DFT results

crystal, case, functional, remark, ⁸⁹Y isotropic hyperfine coupling constant [MHz], Y-89 axial HFCC b (A∥ = a_iso + 2b) [MHz]
C-type yttrium(III) oxide, "hydrogen interstitial paired with a fluorine-on-oxygen substitution (Hᵢ–F_O), charge -1, spin 1/2, about C1 symmetry, nucleus: Y with 6 O at 2.24 to 2.38 Å, 3.66 Å from the atom with the most spin", r²SCAN on HSE06 geometries, "hardly checked against measurements for such a metal; the orbital term is left out, and may be large; the isotropic part lacks core polarization", -20.7, -3.26